First-principles data

rVV10 gives triclinic GaBr$_2$Cl (P1, #1) an energy of formation of -1.08 eV/atom.

DFT (PBEsol) gives monoclinic Ga$_2$Rb$_2$SeTe$_3$ (C2, #5) a hole mass (harmonic mean over directions) of 0.466 m_e, a shear modulus (Hill average) of 8.81 GPa, a Young's modulus (Hill average) of 23.10 GPa, a Poisson's ratio (Hill average) of 0.311 and a longitudinal speed of sound in a polycrystal of 2.647 km/s.

r2SCAN meta-GGA predicts that Sn4SSe2Te (R3m) has a volume of 28.3 Å³/atom.

BLYP predicts that AgCu2Al3 (P-3m1) has a density of states within about 0.2 eV of the Fermi level of 0.354 states/eV per atom.

DFT (PBEsol) gives tetragonal intermetallic HfTiLi (P4/nmm, #129) a lowest optical phonon at the zone centre (negative if imaginary) of 55.95 cm⁻¹.

PBE0 predicts that In4GaAsSb4 (Imm2) (at 1.5 GPa) has a volume of 31.4 Å³/atom.

DFT (PBEsol) gives ZnSnBi2 (I-42d) an energy of formation of 0.11 eV/atom.

r2SCAN meta-GGA gives rhombohedral Zn$_4$MgS$_3$Se$_2$ (R3m, #160) a hole mass (harmonic mean over directions) of 0.446 m_e.